Relaxed structures from a DFT study of interstitial Si in GaAl3P4 (P-43m)

They can include metastable forms and reference structures, such as a clean host or a free molecule. Learned potentials proposed many of the starting structures, and made any amorphous part.

A periodic cell (Al18Ga6P24Si), relaxed in HSE06:
49
Lattice="-5.4726 -5.4726 5.4726 -5.4726 5.4726 5.4726 -5.4726 0 -10.9453" pbc="T T T"
Al -7.926 0.162 -8.474
P -9.432 -1.198 -6.971
P -6.71 1.363 -6.832
Al -8.15 -2.561 -5.548
Ga -10.894 -0.015 -5.522
Al -8.116 2.625 -5.47
Ga -5.37 0.02 -5.445
Ga -10.961 4.518 -5.446
Si -11.541 -4.331 -4.842
P -9.468 -3.793 -4.062
P -12.314 -1.293 -4.099
P -6.775 -1.307 -4.102
P -9.536 1.325 -4.11
Al -5.457 -2.706 -2.738
Al -10.922 -2.59 -2.662
Al -8.172 0.005 -2.722
Al -2.681 0.032 -2.677
Al -10.901 2.551 -2.632
P -6.889 -4.067 -1.415
P -4.06 -1.382 -1.357
P -6.83 1.401 -1.381
P -9.575 4.1 -1.408
P -9.554 -1.273 -1.292
P -12.335 1.325 -1.257
Ga -5.465 0.008 -0.06
Al -8.197 -2.701 0.001
Al -8.212 2.752 -0.012
Ga -10.951 0.003 0.097
P -6.82 -1.325 1.325
P -4.085 1.374 1.253
P -9.509 -4.072 1.412
P -12.344 -1.384 1.388
P -9.569 1.407 1.381
P -6.866 4.098 1.39
Al -5.48 2.629 2.636
Al -10.937 -2.713 2.742
Al -5.378 -2.576 2.698
Al -13.727 0.038 2.685
Al -8.207 0.005 2.697
P -3.955 3.856 3.949
P -6.852 -3.82 4.023
P -9.64 -1.268 4.075
P -6.83 1.33 4.067
Al -8.269 -2.591 5.446
Al -8.316 2.54 5.435
Ga -11.058 0.007 5.45
P -9.7 1.308 6.857
P -7.012 3.622 7.006
Al -8.217 0.066 8.214

A periodic cell (Al18Ga6P24Si, charge -1, net moment 1 μB), relaxed in HSE06:
49
Lattice="-5.4726 -5.4726 5.4726 -5.4726 5.4726 5.4726 -5.4726 0 -10.9453" pbc="T T T"
P -6.896 1.31 -6.79
Al -8.168 -2.866 -5.486
Al -8.168 2.845 -5.534
Ga -5.509 -0.021 -5.433
P -9.576 -4.186 -4.133
P -6.875 -1.422 -4.123
P -4.125 1.361 -4.119
P -9.447 1.605 -4.037
Al -2.766 -0.054 -2.788
Al -8.259 -0.031 -2.793
Al -5.509 2.72 -2.776
Al -10.935 -2.91 -2.696
Al -10.957 2.809 -2.71
P -6.868 -4.083 -1.451
P -9.609 -1.411 -1.421
P -4.224 -1.296 -1.406
P -12.241 1.319 -1.404
P -6.938 1.382 -1.431
P -9.594 4.14 -1.331
Ga -5.631 -0.01 -0.054
Al -8.24 -2.761 -0.045
Ga -10.847 0.029 0.014
Al -8.264 2.709 0.009
P -6.859 4.161 1.236
P -6.865 -1.444 1.331
P -12.27 -1.325 1.332
P -1.427 -1.323 1.399
P -4.26 1.273 1.367
P -9.467 1.279 1.455
Al -5.485 -2.86 2.642
Al -5.432 2.906 2.603
Al -13.682 -0.042 2.721
Al -10.919 2.703 2.679
Al -2.843 0.005 2.776
Al -7.981 -0.151 2.968
P -7.037 1.859 3.857
P -6.877 -4.18 4.048
P -4.075 -1.609 4.053
P -9.614 -1.447 4.093
Si -6.133 -1.053 4.873
Ga -10.973 0.009 5.344
Al -8.332 -2.922 5.44
Ga -5.499 5.429 5.424
Al -8.324 2.885 5.468
Ga -5.889 1.037 5.744
P -9.566 1.312 6.717
P -6.948 -1.76 6.903
Al -8.074 0.026 8.034
P -9.509 -1.284 9.476

A periodic cell (Al18Ga6P24Si, charge -2), relaxed in HSE06 with forces of up to 0.13 eV/Å left:
49
Lattice="-5.4726 -5.4726 5.4726 -5.4726 5.4726 5.4726 -5.4726 0 -10.9453" pbc="T T T"
P -6.788 -1.261 -9.565
P -6.871 1.426 -6.853
P -9.6 -1.239 -6.751
P -9.605 4.099 -6.806
Al -8.207 -2.704 -5.521
Ga -5.5 0.048 -5.517
Ga -10.861 -5.407 -5.434
Ga -10.988 0.046 -5.361
Al -8.24 2.768 -5.443
P -6.868 -1.305 -4.151
P -9.511 -4.036 -4.053
P -12.319 -1.383 -4.076
P -9.61 1.435 -4.048
Al -2.468 0.219 -3.019
Al -5.409 -2.559 -2.781
Al -5.503 2.72 -2.787
Al -10.934 -2.687 -2.709
Al -8.241 0.026 -2.749
Al -11.02 2.759 -2.7
P -4.003 -1.139 -1.528
P -12.513 1.336 -1.521
P -6.856 -3.832 -1.441
P -9.645 -1.259 -1.354
P -6.859 1.369 -1.397
P -9.593 4.124 -1.368
Ga -11.132 0.073 -0.071
Al -8.243 -2.605 0.012
Ga -5.447 0.01 -0.036
Al -8.325 2.617 -0.035
P -9.613 -4.046 1.279
P -9.74 1.352 1.342
P -12.362 -1.335 1.386
P -6.903 -1.214 1.39
P -4.095 1.365 1.366
P -7.083 3.69 1.539
Al -2.754 0.02 2.743
Al -5.537 -2.523 2.81
Al -13.647 0.054 2.806
Al -8.291 0.109 2.765
Al -5.476 2.651 2.812
P -9.518 -1.498 3.972
P -6.755 -4.068 4.136
P -6.889 1.369 4.214
Al -8.162 3.002 5.365
Al -8.188 -2.738 5.461
Ga -10.431 -0.964 6.109
Si -11.515 1.07 6.069
P -9.522 1.891 6.867
Al -8.568 -0.108 7.885

A periodic cell (Al18Ga6P24Si, charge +4), relaxed in DD-RSH-CAM with forces of up to 0.12 eV/Å left:
49
Lattice="-5.4726 -5.4726 5.4726 -5.4726 5.4726 5.4726 -5.4726 0 -10.9453" pbc="T T T"
Al -8.13 -0.11 -8.253
P -9.511 -1.386 -6.851
P -6.721 1.44 -6.897
Ga -10.791 0.105 -5.58
Al -8.136 -2.699 -5.462
Ga -10.998 -5.368 -5.379
Ga -5.292 -0.109 -5.352
Al -8.139 2.785 -5.333
P -9.517 -4.057 -4.05
P -6.795 -1.374 -4.088
P -9.512 1.359 -4.076
P -12.236 4.046 -4.126
P -12.19 -1.416 -4.049
Al -2.706 -0.004 -2.763
Si -10.787 -2.724 -2.734
Al -8.139 -0.013 -2.741
Al -13.613 0.136 -2.692
Al -10.881 2.735 -2.71
P -15.012 -1.358 -1.352
P -9.542 -1.41 -1.398
P -4.028 -1.376 -1.388
P -6.822 1.384 -1.369
P -9.511 4.098 -1.386
P -12.241 1.391 -1.322
Ga -5.536 -0.114 -0.119
Al -8.133 -2.771 -0.011
Ga -10.897 -0.011 0.014
Al -8.177 2.725 0.012
P -6.82 4.116 1.347
P -9.523 -4.059 1.377
P -6.805 -1.384 1.376
P -12.25 -1.332 1.419
P -9.524 1.353 1.358
P -4.059 1.374 1.376
Al -5.396 -2.738 2.69
Al -8.186 -0.023 2.708
Al -10.874 2.719 2.727
Al -5.59 2.738 2.743
Al -2.748 2.746 2.74
Al -10.898 -2.74 2.763
Al -13.603 0.02 2.802
P -6.761 -4.12 4.036
P -9.517 -1.37 4.112
P -6.853 1.334 4.113
P -12.229 1.381 4.108
Al -8.139 -2.778 5.343
Ga -10.894 -0.013 5.468
Al -8.186 2.73 5.464
P -9.513 1.348 6.824

A periodic cell (Al18Ga6P24Si, charge +3, net moment 1 μB), relaxed in DD-RSH-CAM:
49
Lattice="-5.4726 -5.4726 5.4726 -5.4726 5.4726 5.4726 -5.4726 0 -10.9453" pbc="T T T"
Al -8.14 -0.114 -8.243
P -9.515 -1.399 -6.851
P -6.722 1.414 -6.883
Al -8.144 -2.704 -5.458
Ga -10.796 0.076 -5.541
Ga -10.99 -5.374 -5.392
Ga -5.313 -0.08 -5.398
Al -8.13 2.782 -5.349
P -12.193 -1.401 -4.054
P -6.788 -1.367 -4.1
P -9.499 1.373 -4.082
P -12.239 4.048 -4.12
P -9.531 -4.062 -4.049
Al -2.705 -0.006 -2.758
Si -10.798 -2.725 -2.723
Al -8.133 -0.009 -2.746
Al -13.612 0.132 -2.702
Al -10.875 2.736 -2.716
P -9.535 -1.397 -1.395
P -4.028 -1.385 -1.39
P -6.807 1.366 -1.368
P -9.498 4.086 -1.38
P -15.008 -1.341 -1.347
P -12.242 1.399 -1.325
Ga -5.509 -0.109 -0.095
Al -8.147 -2.774 -0.008
Ga -10.892 -0.005 0.009
Al -8.16 2.72 0.008
P -6.812 4.119 1.35
P -9.525 -4.078 1.382
P -6.817 -1.387 1.369
P -12.244 -1.327 1.416
P -9.518 1.357 1.356
P -4.074 1.358 1.362
Al -5.412 -2.735 2.698
Al -8.18 -0.016 2.713
Al -10.877 2.727 2.72
Al -5.574 2.736 2.748
Al -2.753 2.732 2.739
Al -10.899 -2.745 2.758
Al -13.609 0.016 2.797
P -6.778 -4.107 4.051
P -9.527 -1.361 4.103
P -6.834 1.328 4.12
P -12.236 1.384 4.102
Al -8.149 -2.759 5.359
Ga -10.896 -0.003 5.467
Al -8.175 2.727 5.463
P -9.519 1.363 6.827

A periodic cell (Al18Ga6P24Si, charge +2), relaxed in DD-RSH-CAM:
49
Lattice="-5.4726 -5.4726 5.4726 -5.4726 5.4726 5.4726 -5.4726 0 -10.9453" pbc="T T T"
P -6.887 1.355 -6.843
Al -8.221 -2.722 -5.587
Ga -5.413 0.068 -5.528
Al -8.229 2.736 -5.483
P -9.582 -4.117 -4.108
P -6.836 -1.35 -4.108
P -9.599 1.393 -4.121
P -4.097 1.372 -4.07
Al -10.962 2.741 -2.753
Si -8.204 -2.75 -2.738
Al -11.068 -2.734 -2.744
Al -2.722 -0.006 -2.719
Al -8.208 0.132 -2.741
P -9.577 -1.353 -1.375
P -12.322 1.368 -1.401
P -6.823 1.393 -1.352
P -9.587 4.052 -1.359
P -4.081 -1.354 -1.344
Ga -5.461 0.006 0.011
Ga -11.002 0.064 0.049
Al -8.193 2.734 0.011
Al -8.203 -2.722 0.113
P -12.302 -1.415 1.354
P -6.823 -1.353 1.396
P -1.397 -1.381 1.382
P -9.539 1.351 1.369
P -4.105 1.382 1.372
P -6.861 4.093 1.389
Al -5.478 -2.755 2.737
Al -13.685 -0.129 2.734
Al -2.762 -0.002 2.713
Al -10.827 2.741 2.742
Al -5.476 2.731 2.736
Al -10.933 -2.731 2.752
Al -8.189 -0.002 2.76
P -6.847 -4.102 4.102
P -9.553 -1.382 4.092
P -4.128 -1.355 4.074
P -12.31 1.355 4.104
P -6.847 1.384 4.1
Ga -5.537 5.392 5.41
Al -8.214 -2.751 5.473
Ga -10.88 -0.08 5.538
Ga -5.487 0.007 5.457
Al -8.21 2.722 5.476
P -6.865 -1.351 6.817
P -9.576 1.371 6.85
Al -8.227 -0.008 8.195
P -9.563 -1.382 9.556

A periodic cell (Al18Ga6P24Si, charge +1, net moment 1 μB), relaxed in DD-RSH-CAM:
49
Lattice="-5.4726 -5.4726 5.4726 -5.4726 5.4726 5.4726 -5.4726 0 -10.9453" pbc="T T T"
P -6.763 -1.28 -9.506
Al -8.192 0.026 -8.16
P -9.546 -1.367 -6.816
P -6.846 1.405 -6.806
Al -8.232 2.749 -5.451
Ga -10.906 -5.406 -5.442
Al -8.178 -2.718 -5.444
Ga -10.906 0.001 -5.432
Ga -5.488 0.026 -5.445
P -9.541 -4.056 -4.056
P -12.287 -1.358 -4.067
P -6.839 -1.343 -4.069
P -9.563 1.388 -4.06
Al -10.933 -2.729 -2.694
Al -5.414 -2.681 -2.737
Al -13.655 -0.002 -2.72
Al -8.196 0.02 -2.703
Al -2.774 0.071 -2.66
Al -5.519 2.738 -2.722
Al -10.923 2.759 -2.699
P -9.54 -1.38 -1.351
P -12.314 1.388 -1.365
P -6.836 -4.053 -1.346
P -15.044 -1.329 -1.35
P -4.088 -1.335 -1.304
P -6.859 1.394 -1.308
P -9.567 4.116 -1.305
Ga -10.986 -0.047 -0.025
Ga -5.474 0.03 0.043
Al -8.213 -2.697 0.093
Al -8.33 2.64 0.081
P -9.581 -4.08 1.408
P -12.335 -1.373 1.387
P -6.843 -1.33 1.422
P -9.671 1.288 1.395
P -4.094 1.382 1.416
P -7.024 3.949 1.577
Al -13.697 -0.023 2.745
Al -5.482 -2.685 2.768
Al -8.183 0.095 2.762
Al -5.431 2.719 2.808
P -6.836 -4.05 4.13
P -9.549 -1.348 4.13
P -6.812 1.398 4.186
Si -9.983 0.997 4.729
Ga -11.827 -0.867 4.951
Al -8.188 -2.731 5.56
Al -8.106 2.854 5.551
P -9.525 1.445 6.889

A periodic cell (Al18Ga6P24Si), relaxed in DD-RSH-CAM:
49
Lattice="-5.4726 -5.4726 5.4726 -5.4726 5.4726 5.4726 -5.4726 0 -10.9453" pbc="T T T"
Al -7.929 0.164 -8.471
P -9.429 -1.199 -6.974
P -6.712 1.367 -6.835
Al -8.153 -2.563 -5.548
Ga -10.894 -0.016 -5.521
Al -8.117 2.625 -5.471
Ga -5.37 0.02 -5.444
Ga -10.96 4.511 -5.448
Si -11.545 -4.328 -4.838
P -9.47 -3.797 -4.063
P -12.318 -1.295 -4.096
P -6.779 -1.31 -4.1
P -9.533 1.327 -4.108
Al -5.457 -2.705 -2.739
Al -10.921 -2.59 -2.664
Al -8.171 0.005 -2.721
Al -2.679 0.031 -2.675
Al -10.901 2.553 -2.633
P -6.893 -4.064 -1.421
P -4.057 -1.384 -1.359
P -6.832 1.404 -1.383
P -9.573 4.098 -1.411
P -9.551 -1.275 -1.294
P -12.336 1.328 -1.258
Ga -5.465 0.007 -0.059
Al -8.197 -2.701 0.001
Al -8.213 2.753 -0.013
Ga -10.952 0.002 0.098
P -6.821 -1.329 1.329
P -4.081 1.378 1.255
P -9.505 -4.07 1.416
P -12.347 -1.389 1.39
P -9.567 1.41 1.383
P -6.869 4.095 1.392
Al -5.479 2.63 2.636
Al -10.936 -2.713 2.743
Al -5.377 -2.578 2.701
Al -13.728 0.036 2.682
Al -8.206 0.006 2.696
P -3.946 3.856 3.941
P -6.851 -3.825 4.025
P -9.637 -1.269 4.072
P -6.832 1.332 4.065
Al -8.267 -2.591 5.444
Ga -11.06 0.007 5.449
Al -8.315 2.541 5.436
P -9.699 1.311 6.858
P -7.019 3.622 7.014
Al -8.216 0.071 8.212

A periodic cell (Al18Ga6P24Si, charge -1, net moment 1 μB), relaxed in DD-RSH-CAM:
49
Lattice="-5.4726 -5.4726 5.4726 -5.4726 5.4726 5.4726 -5.4726 0 -10.9453" pbc="T T T"
P -6.898 1.315 -6.794
Al -8.171 -2.864 -5.485
Al -8.169 2.844 -5.534
Ga -5.51 -0.019 -5.433
P -9.575 -4.186 -4.131
P -6.877 -1.426 -4.122
P -4.122 1.364 -4.117
P -9.441 1.605 -4.03
Al -2.766 -0.054 -2.79
Al -8.257 -0.035 -2.791
Al -5.51 2.72 -2.777
Al -10.934 -2.908 -2.7
Al -10.955 2.81 -2.706
P -6.869 -4.08 -1.453
P -9.609 -1.414 -1.423
P -4.222 -1.297 -1.409
P -12.244 1.323 -1.405
P -6.941 1.385 -1.434
P -9.59 4.14 -1.331
Ga -5.633 -0.01 -0.053
Al -8.24 -2.761 -0.046
Ga -10.847 0.03 0.015
Al -8.264 2.709 0.01
P -6.86 4.156 1.24
P -6.867 -1.45 1.334
P -12.273 -1.327 1.334
P -1.43 -1.327 1.404
P -4.258 1.274 1.369
P -9.463 1.282 1.459
Al -5.484 -2.861 2.642
Al -5.431 2.903 2.606
Al -13.681 -0.041 2.721
Al -10.918 2.703 2.679
Al -2.843 0.006 2.777
Al -7.985 -0.154 2.964
P -7.045 1.857 3.852
P -6.88 -4.178 4.044
P -4.075 -1.606 4.053
P -9.611 -1.452 4.091
Si -6.135 -1.057 4.867
Ga -10.972 0.008 5.344
Al -8.329 -2.923 5.441
Ga -5.501 5.427 5.423
Al -8.325 2.885 5.469
Ga -5.887 1.042 5.745
P -9.563 1.314 6.719
P -6.946 -1.754 6.9
Al -8.073 0.029 8.035
P -9.505 -1.285 9.472

A periodic cell (Al18Ga6P24Si, charge -2), relaxed in DD-RSH-CAM with forces of up to 0.10 eV/Å left:
49
Lattice="-5.4726 -5.4726 5.4726 -5.4726 5.4726 5.4726 -5.4726 0 -10.9453" pbc="T T T"
P -6.793 -1.264 -9.564
P -6.873 1.429 -6.855
P -9.598 -1.241 -6.754
P -9.601 4.095 -6.811
Al -8.206 -2.703 -5.521
Ga -5.499 0.049 -5.515
Ga -10.859 -5.409 -5.435
Ga -10.99 0.044 -5.359
Al -8.239 2.767 -5.441
P -9.507 -4.034 -4.05
P -12.321 -1.389 -4.072
P -6.869 -1.308 -4.148
P -9.609 1.438 -4.045
Al -2.471 0.222 -3.017
Al -5.409 -2.56 -2.779
Al -8.241 0.027 -2.75
Al -5.505 2.721 -2.785
Al -10.931 -2.689 -2.708
Al -11.02 2.761 -2.701
P -4 -1.139 -1.533
P -12.516 1.34 -1.525
P -6.857 -3.833 -1.441
P -9.643 -1.259 -1.356
P -6.86 1.368 -1.398
P -9.59 4.122 -1.369
Ga -11.133 0.075 -0.072
Al -8.243 -2.604 0.01
Ga -5.446 0.007 -0.034
Al -8.322 2.619 -0.036
P -9.61 -4.039 1.283
P -9.737 1.357 1.344
P -12.363 -1.337 1.388
P -6.907 -1.217 1.393
P -4.092 1.37 1.368
P -7.089 3.69 1.546
Al -2.754 0.021 2.743
Al -5.536 -2.523 2.808
Al -13.645 0.053 2.807
Al -8.29 0.113 2.764
Al -5.477 2.65 2.815
P -9.513 -1.499 3.966
P -6.755 -4.066 4.132
P -6.893 1.371 4.214
Al -8.167 3.001 5.365
Al -8.184 -2.739 5.458
Ga -10.434 -0.97 6.104
Si -11.521 1.073 6.07
P -9.524 1.885 6.865
Al -8.563 -0.107 7.888

A periodic cell (Al18Ga6P24Si, charge +2), relaxed in HSE06:
49
Lattice="-5.4726 -5.4726 5.4726 -5.4726 5.4726 5.4726 -5.4726 0 -10.9453" pbc="T T T"
P -6.827 -1.349 -9.554
Al -8.188 0 -8.179
P -9.558 -1.381 -6.85
P -6.837 1.383 -6.84
Ga -10.936 -5.466 -5.458
Al -8.207 -2.752 -5.477
Ga -5.482 0.008 -5.493
Al -8.208 2.718 -5.468
Ga -10.877 -0.08 -5.408
P -9.58 -4.091 -4.114
P -12.326 -1.375 -4.09
P -6.856 -1.351 -4.135
P -9.579 1.366 -4.097
Al -8.221 -0.01 -2.752
Al -5.487 2.738 -2.754
Al -10.943 -2.743 -2.74
Al -5.599 -2.738 -2.742
Al -13.671 -0.009 -2.721
Al -2.734 0.134 -2.741
Al -10.949 2.725 -2.739
P -6.882 -4.129 -1.367
P -9.566 -1.376 -1.384
P -4.109 -1.352 -1.373
P -12.313 1.366 -1.376
P -6.847 1.366 -1.393
P -9.597 4.124 -1.4
P -15.03 -1.351 -1.335
Ga -11.013 -0.078 -0.067
Al -8.223 2.753 -0.119
Al -8.225 -2.738 -0.014
Ga -5.532 0.062 0.047
P -9.6 -4.084 1.346
P -12.333 -1.379 1.375
P -6.831 -1.405 1.353
P -4.075 1.34 1.365
P -9.583 1.352 1.361
P -6.829 4.123 1.361
Al -8.216 -0.131 2.741
Al -13.706 0.001 2.701
Si -8.204 2.723 2.733
Al -5.343 2.745 2.741
Al -5.466 -2.732 2.753
P -6.822 -4.084 4.127
P -9.591 -1.418 4.121
P -6.832 1.354 4.106
Ga -10.879 0.07 5.417
Al -8.195 -2.74 5.489
Al -8.201 2.748 5.586
P -9.572 1.373 6.873

A periodic cell (Al18Ga6P24Si, charge +2), relaxed in DD-RSH-CAM:
49
Lattice="-5.4726 -5.4726 5.4726 -5.4726 5.4726 5.4726 -5.4726 0 -10.9453" pbc="T T T"
P -6.829 -1.352 -9.551
Al -8.187 0 -8.179
P -9.556 -1.383 -6.853
P -6.839 1.386 -6.843
Ga -10.936 -5.466 -5.458
Al -8.208 -2.752 -5.478
Ga -5.482 0.008 -5.493
Al -8.208 2.718 -5.468
Ga -10.878 -0.079 -5.409
P -9.578 -4.088 -4.111
P -12.329 -1.377 -4.087
P -6.859 -1.353 -4.134
P -9.578 1.369 -4.095
Al -8.222 -0.009 -2.753
Al -5.488 2.738 -2.754
Al -10.943 -2.742 -2.74
Al -5.601 -2.738 -2.742
Al -13.67 -0.008 -2.72
Al -2.734 0.135 -2.741
Al -10.949 2.724 -2.739
P -6.886 -4.128 -1.37
P -9.563 -1.378 -1.386
P -4.105 -1.356 -1.377
P -12.315 1.37 -1.378
P -6.849 1.368 -1.398
P -9.595 4.121 -1.403
P -15.026 -1.354 -1.337
Ga -11.012 -0.078 -0.066
Al -8.222 2.753 -0.12
Al -8.226 -2.738 -0.014
Ga -5.532 0.061 0.047
P -9.598 -4.08 1.348
P -12.335 -1.381 1.378
P -6.833 -1.409 1.355
P -4.071 1.342 1.367
P -9.579 1.356 1.365
P -6.834 4.119 1.365
Al -8.215 -0.132 2.741
Al -13.706 0.001 2.701
Si -8.204 2.724 2.733
Al -5.343 2.745 2.741
Al -5.466 -2.731 2.753
P -6.824 -4.081 4.125
P -9.589 -1.422 4.119
P -6.836 1.358 4.102
Ga -10.88 0.07 5.418
Al -8.195 -2.74 5.489
Al -8.201 2.747 5.588
P -9.57 1.374 6.877

A periodic cell (Al18Ga6P24Si, charge +3, atomic moments summing to 0.4 μB), relaxed in r2SCAN with forces of up to 0.12 eV/Å left:
49
Lattice="-5.4726 -5.4726 5.4726 -5.4726 5.4726 5.4726 -5.4726 0 -10.9453" pbc="T T T"
P -6.854 1.425 -6.852
P -9.562 -1.349 -6.839
Al -8.241 2.814 -5.588
Al -8.192 -2.693 -5.477
Ga -5.527 0.16 -5.41
P -9.543 -4.07 -4.069
P -12.31 -1.34 -4.085
P -6.813 -1.338 -4.135
P -9.585 1.406 -4.112
Al -5.466 -2.685 -2.757
Al -11.063 2.808 -2.77
Al -10.949 -2.69 -2.718
Al -8.208 -0.091 -2.736
Al -2.725 0.042 -2.701
Al -8.204 2.716 -2.738
P -6.865 -4.063 -1.398
P -4.107 -1.344 -1.38
P -12.339 1.421 -1.39
P -6.821 1.406 -1.358
P -9.53 4.227 -1.415
P -9.603 -1.34 -1.341
Ga -10.885 0.161 -0.066
Al -8.219 -2.686 0.005
Ga -5.393 -0.045 0.08
Al -8.171 2.814 0.112
P -1.398 -1.291 1.346
P -9.547 -4.049 1.386
P -6.846 -1.349 1.369
P -12.351 -1.246 1.41
P -9.56 1.431 1.378
P -4.106 1.422 1.375
P -6.815 4.189 1.392
Al -5.467 -2.706 2.735
Al -8.178 0.045 2.729
Al -2.761 0.042 2.738
Si -13.674 0.162 2.74
Al -5.473 2.78 2.739
Al -10.821 -2.661 2.77
P -6.83 -4.052 4.117
P -9.534 -1.293 4.126
P -6.835 1.415 4.102
Ga -5.553 -0.056 5.388
Ga -5.476 -5.432 5.473
Al -8.196 -2.7 5.484
Ga -10.934 0.037 5.465
Al -8.212 2.774 5.463
P -9.589 1.425 6.813
Al -8.224 0.055 8.168
P -9.597 -1.284 9.55

A periodic cell (Al18Ga6P24Si, charge +1, atomic moments summing to 0.5 μB), relaxed in r2SCAN:
49
Lattice="-5.4726 -5.4726 5.4726 -5.4726 5.4726 5.4726 -5.4726 0 -10.9453" pbc="T T T"
Al -8.151 -0.039 -8.161
P -9.565 -1.372 -6.836
P -6.808 1.358 -6.829
Al -8.196 -2.755 -5.487
Ga -10.913 0.002 -5.453
Ga -5.439 -0.022 -5.496
Al -8.181 2.716 -5.46
Ga -10.917 -5.446 -5.441
P -6.794 -1.4 -4.152
P -9.54 -4.105 -4.085
P -12.281 -1.359 -4.099
P -9.542 1.357 -4.096
P -12.287 4.1 -4.105
Al -10.94 -2.76 -2.75
Al -8.206 -0.093 -2.765
Al -2.715 0.016 -2.757
Al -13.643 -0.004 -2.722
Al -10.917 2.72 -2.737
P -4.049 -1.45 -1.43
P -9.596 -1.39 -1.38
P -12.289 1.363 -1.368
P -6.816 1.353 -1.403
P -9.544 4.076 -1.372
P -14.99 -1.306 -1.292
Si -6.212 -0.977 -0.955
Al -8.212 -2.779 -0.086
Ga -10.96 -0.046 -0.019
Al -8.2 2.74 0.036
Ga -6.004 0.853 0.863
P -9.547 -4.125 1.345
P -9.548 1.298 1.307
P -12.289 -1.409 1.385
P -6.832 -1.42 1.364
P -6.798 4.091 1.398
P -3.928 1.518 1.529
Al -10.911 2.64 2.644
Al -5.397 -2.774 2.747
Al -10.852 -2.734 2.715
Al -13.661 -0.038 2.732
Al -8.194 0.037 2.743
Al -5.4 2.83 2.857
P -6.822 -4.108 4.094
P -9.53 -1.373 4.104
P -12.27 1.315 4.08
P -6.802 1.379 4.123
Al -8.141 -2.699 5.453
Ga -10.925 -0.025 5.473
Al -8.184 2.707 5.514
P -9.55 1.331 6.841

A periodic cell (Al18Ga6P24Si, charge -1, atomic moments summing to 0.4 μB), relaxed in r2SCAN:
49
Lattice="-5.4726 -5.4726 5.4726 -5.4726 5.4726 5.4726 -5.4726 0 -10.9453" pbc="T T T"
P -6.763 1.366 -6.792
Al -8.172 -2.543 -5.537
Al -8.19 2.657 -5.456
Ga -5.403 0.027 -5.424
Ga -10.666 4.433 -5.062
Si -11.519 -4.424 -4.83
P -6.798 -1.302 -4.08
P -9.577 1.313 -4.082
P -9.505 -3.703 -4.028
Al -5.518 -2.727 -2.702
Al -8.218 -0.012 -2.702
Al -5.496 2.755 -2.702
Al -10.989 -2.58 -2.632
Al -2.699 0.027 -2.64
Al -10.955 2.578 -2.634
P -6.961 -4.11 -1.413
P -6.872 1.391 -1.357
P -9.619 4.089 -1.368
P -4.109 -1.381 -1.347
P -9.601 -1.278 -1.261
P -12.364 1.321 -1.234
Al -8.232 -2.717 0.014
Ga -5.499 0.002 -0.028
Al -8.256 2.742 0.017
Ga -10.996 -0.005 0.127
P -4.142 1.379 1.291
P -9.536 -4.081 1.446
P -12.381 -1.391 1.416
P -6.863 -1.334 1.352
P -9.612 1.399 1.419
P -6.911 4.092 1.408
Al -2.473 0.171 2.473
Al -13.851 0.009 2.633
Al -5.419 -2.598 2.72
Al -8.249 -0.006 2.735
Al -5.524 2.653 2.684
P -4.001 -1.202 3.983
P -4.022 3.877 3.968
P -6.862 -3.855 4.075
P -9.668 -1.291 4.122
P -6.87 1.321 4.094
Al -8.28 -2.62 5.491
Ga -11.104 0.009 5.471
Ga -5.455 -0.033 5.45
Al -8.343 2.561 5.451
P -6.891 -1.276 6.879
P -9.73 1.311 6.861
P -7.089 3.616 7.039
Al -8.276 0.058 8.254
